Calculated properties

r2SCANh run on Al₂₆As₂₆TeZn in F4̄3m, no. 216 finished: crystal density = 3.80 g/cc
r2SCAN+U run on AcF₆Ni in P1̄, no. 2 finished: elastic shear modulus = 39 GPa, E-modulus = 99 GPa
DFT-HSE06 run on O₇V₂Zn₂ in P2₁/c, no. 14 finished: computed smallest direct gap = 4.47 eV
r2SCAN+rVV10 run on CuBS2 in Pca21 finished: atomic volume = 14 Å³/atom
r2SCAN+rVV10 run on K12Zn6OTe11 in Cm finished: crystal density = 3.79 g/cc, formation energy with respect to competing phases = 37 meV per atom, E_coh = 2.77 eV atom⁻¹
DFT-r2SCAN run on BaCuScS3 in Cmcm finished: E_f = -1.9 eV atom⁻¹
DFT-r2SCAN run on V2TeO7 in Pca21 finished: atomic volume = 18 Å³/atom
an optimally tuned hybrid (PBE-based, with a spin-orbit correction) run on K3NbTeS3 in Pm finished: computed smallest vertical gap minus fundamental gap at the optimally tuned hybrid level = 0.00 eV